{"formula": "Ni2VTe2Se", "sg": "P21/m", "xc": "r2SCAN+rVV10", "calculated energy gap [eV]": 0.00}
{"formula": "TlBiP2S7", "sg": "P21/c", "xc": "HSE06", "calculated energy gap [eV]": 3.01}
{"formula": "Ra2Po3", "sg": "P-1", "xc": "r2SCAN+rVV10", "calculated energy gap [eV]": 0.78}
{"formula": "WCr3", "sg": "Cmcm", "xc": "HSE06", "calculated energy gap [eV]": 0.00}
{"formula": "double perovskite Ba2HoNbO6", "xc": "HSE06", "remark": "4f levels left out", "calculated energy gap [eV]": 4.49}
{"formula": "Li3LaNp2S6", "sg": "C2/m", "xc": "HSE06", "calculated energy gap [eV]": 1.70}
{"formula": "BaCoP2O7", "sg": "P-1", "xc": "HSE06", "calculated energy gap [eV]": 4.97}
{"formula": "C13H13ClN2O", "sg": "P-1", "xc": "HSE06", "calculated energy gap [eV]": 2.45}
{"formula": "MgNb2Co3Sb3", "sg": "Cc", "xc": "HSE06", "calculated energy gap [eV]": 1.49}
{"formula": "Cs2NaNiBr6", "sg": "P-3m1", "xc": "HSE06", "calculated energy gap [eV]": 0.00}
{"formula": "CsReBr4", "sg": "Pbca", "xc": "HSE06", "calculated energy gap [eV]": 2.51}
{"formula": "ordered PdGe0.5Si0.5", "sg": "P21/m", "xc": "HSE06", "calculated energy gap [eV]": 0.00}
{"formula": "BaCuAmO2(BO3)", "sg": "P4bm", "xc": "HSE06", "calculated energy gap [eV]": 2.41}
{"formula": "CsUO3Br", "sg": "P21/m", "xc": "HSE06", "calculated energy gap [eV]": 3.61}
{"formula": "Cs5Pb2S4", "sg": "C2/m", "xc": "r2SCAN+rVV10", "calculated energy gap [eV]": 0.00}
{"formula": "EuCuOTe", "sg": "P4/nmm", "xc": "r²SCAN", "calculated energy gap [eV]": 0.00}